When O3 Pb1 Ti1 (P4mm) is measured, the density is 7.9 g/cm³ (single crystal). O3 Pb1 Ti1 (Imma) was studied in DFT-PBEsol, where its density equals 8.364 g/cm³, its mean distance to the nearest neighbour equals 2.097 Å, its lattice constant a equals 5.540 Å, its lattice constant b equals 7.824 Å, its lattice constant c equals 5.553 Å and its mean distance from the Pb site to its 8 nearest neighbours equals 2.723 Å.

Within DFT (LDA), Al3 Mg1 Sr1 (I-4m2) is found to have a density of states within about 0.2 eV of the Fermi level of 0.268 states/eV per atom.

Within DFT (r2SCAN), Na2BaSnBr6 (R3) is found to have a computed smallest direct gap of 3.815 eV.

In the lab, SiC (phase not stated) shows a density of 3200 kg/m³ (filament). SiC (I212121) was studied in DFT (r2SCAN), where its lattice constant a equals 4.378 Å, its lattice constant b equals 4.476 Å, its lattice constant c equals 8.965 Å, its density equals 3.031 g/cm³, its mean distance to the nearest neighbour equals 1.802 Å and its shortest distance from C to its first shell of neighbours equals 1.635 Å.

Ba1 Rh6 Si4 (P-6m2) was studied in hybrid DFT (HSE06), where its computed band gap equals 0.00 eV.

Pt3MgO6 (Cmmm) was studied in hybrid DFT (HSE06), where its computed smallest direct gap equals 1.356 eV.

Within CAM-B3LYP, B1 Ga2 In1 P1 Sb3 (Cm) ((010) in-plane biaxial strain of +2%, no out-of-plane cell relaxation) (remark: doubtful: the cell isn't fully relaxed) is found to have an energy relative to the unstrained cell of 10.90 meV/atom and a mean in-plane stress, positive in tension of 3.333 GPa.

Within DFT (r2SCAN), Al3 In1 N4 (Pm) is found to have a density of 4.511 g/cm³, a mean distance to the nearest neighbour of 1.911 Å, a lattice constant a of 5.189 Å, a lattice constant b of 3.195 Å, a lattice constant c of 5.591 Å and a β of the conventional cell of 90.31 °.

Al1 Mo1 Ni6 (P4/mmm) was studied in PET-OMat-S (machine-learned potential), where its elastic constant C44 equals 127.7 GPa, its Poisson's ratio (Hill average) equals 0.295, its longitudinal speed of sound in a polycrystal equals 6.164 km/s, its transverse speed of sound in a polycrystal equals 3.323 km/s and its elastic Debye temperature equals 488.6 K.

Within DFT (LDA), LiKMoO4 (I-4) (remark: doubtful) is found to have an electron effective mass of 2.57 m_e.

Ga3 Pd1 Sr1 (I4mm) was studied in DFT (r2SCAN), where its formation energy equals -0.63 eV/atom.

Within DFT-PBEsol, Br5 I1 Rb2 Zr1 (I4mm) is found to have a formation energy of -1.71 eV/atom.

YAgCu (I4mm) was studied in DFT (r2SCAN), where its volume equals 19.4 Å³/atom.

Fe5 W1 (P-62m) (in the WNi₅ lattice) was studied in DFT (r2SCAN) (remark: doubtful), where its lowest optical phonon at the zone centre (negative if imaginary) equals -134.9 cm⁻¹.

Within hybrid DFT (HSE06), Ge1 S1 Sc4 Te6 (P-3m1) is found to have a computed smallest direct gap of 1.312 eV.

Within optPBE-vdW, SnGe2C (Pmm2) is found to have a density of states within about 0.4 eV of the Fermi level of 0.331 states/eV per atom.

Within DFT-PBEsol, Bi4 Mg5 Sr1 (P-3m1) (remark: doubtful: the gap is so narrow that the bands may be crossed or inverted) is found to have a computed smallest direct gap of 0.130 eV.

Cd4 S6 Se1 Zn3 (R3m) (under 1 GPa pressure) was studied in MACE-MPA-0 (machine-learned potential), where its volume equals 23.7 Å³/atom.

Ga6 Mg1 Zn1 (P4/mmm) was studied in BLYP, where its density of states within about 0.2 eV of the Fermi level equals 0.362 states/eV per atom.

Fe1 Mn2 Si3 (Cmmm) was studied in DFT (r2SCAN), where its volume equals 13.5 Å³/atom.

Within DFT-PBEsol, Ba2 Pt1 Zn1 (Amm2) is found to have a resistivity at 300 K of 49.5 μΩ cm.

Within DFT (r2SCAN), ZrNb2W3 (P4/mmm) (remark: without LO-TO splitting) is found to have a highest zone-center phonon of 241 cm-1.

Within DFT (r2SCAN), InNiF6 (R-3) (-1.5% uniaxial strain along [0001]) (remark: doubtful: two programs disagree under PBEsol) is found to have a lattice constant a of 5.117 Å.

Within rev-vdW-DF2, Al2 Ca1 Te4 (I422) is found to have a formation energy of -0.83 eV/atom.